Simulation summary

an α-Ti2O3(0001) slab (t_film = 9.3 Å) was studied in AM05, where its specific surface energy equals 1.82 J/m².
Within DFT (r2SCAN), a TiNbC2(11-20) slab [R-3m, rhombohedral] (t_film = 4.6 Å) is found to have an electronic DOS in a window of about ±0.2 eV centered on the Fermi energy of 0.523 states/eV per atom.
Within DFT (r2SCAN), a body-centered tetragonal In(100) slab (t_film = 16.8 Å) is found to have an electronic DOS in a window of about ±0.2 eV centered on the Fermi energy of 0.378 states/eV per atom.
Within DFT (PBE), Ti3Pd5 [P4/mmm, tetragonal] is found to have an electronic DOS in a window of about ±0.2 eV centered on the Fermi energy of 0.721 states/eV per atom.
A two-dimensional (2D) nanosheet of PbSe was studied in hybrid DFT (HSE06) (remark: doubtful), where its EA equals 4.38 eV.
Within DFT (PBE), pyrite-type MgTe2 is found to have a calculated E_gap of 1.12 eV.
Within DFT (PBE), Ge incorporated on the Si sublattice in Co3NiSi8 [Pm-3m, cubic] (1 of 16 replaced) is found to have an electronic DOS in a window of about ±0.4 eV centered on the Fermi energy of 0.275 states/eV per atom.
RuIrGaAl [P4mm, tetragonal] was studied in PET-OMat-S (machine-learned potential), where its E_f equals -0.60 eV per atom.
Zn incorporated on the Ni sublattice (site 1 of 3) in Fe3Co2Ni3 [P-4m2, tetragonal] (Zn doping level: 16.7%) was studied in DFT (PBE), where its electronic DOS in a window of about ±0.4 eV centered on the Fermi energy equals 0.885 states/eV per atom, its spin polarization near the Fermi level equals -47.75 %, its net magnetic moment of the simulation cell (spin only) equals 24.67 Bohr magnetons and its highest spin moment of any atom equals 2.626 Bohr magnetons.
Within DFT (r2SCAN), a neutral Cd-site vacancy in CdZnSeTe [R3m, rhombohedral] (28-atom supercell, referenced to the pure elements) (remark: doubtful: it includes the strain energy of another functional's geometry) is found to have a formation energy of 3.53 eV.
A neutral P-site vacancy in cubic GaP (gallium-rich, 32 atoms/cell) was studied in SevenNet-l3i5+D3(BJ) (machine-learned potential), where its formation energy equals 1.92 eV.
Within PW91, Fe2Ni [P-3m1, trigonal] is found to have a magnetic moment per atom of 1.81 Bohr magnetons per atom.
Within DFT (PBEsol), Ag incorporated on the Pd sublattice (site 2 of 3) in NiPd [P4mm, tetragonal] (Ag doping level: 8.33%) (remark: doubtful: the average over energy may be far from the value at the Fermi level itself, and can even change the other way) is found to have a spin polarization near the Fermi level of -54.48 %.
N incorporated on the S sublattice in V5S4 [I4/m, tetragonal] (1 of 12 replaced) was studied in DFT (PBEsol), where its electronic DOS in a window of about ±0.4 eV centered on the Fermi energy equals 0.620 states/eV per atom.
A neutral Sb antisite on the As site in Sb2AsS2 [C2/m, monoclinic] (30-atom supercell, referenced to the pure elements) was studied in DFT (PBEsol), where its formation energy equals 0.17 eV.
Within B3LYP, a thortveitite-type Cd2V2O7(110) slab (t_film = 16.6 Å) is found to have an ionization energy of 8.34 eV.